First-principles data

La3CSb (P63/mmc) by HSE06 hybrid DFT (remark: doubtful: it includes the strain energy of another functional's geometry) -> E_f -0.72 eV per atom
Pd8ZnIn2, thin film exposing the (110) face, about 12 Å thick (on the ordered crystal's own axes) by r2SCAN meta-GGA -> mean density of states in a window of roughly ±0.2 eV centred on EF 0.394 states/eV per atom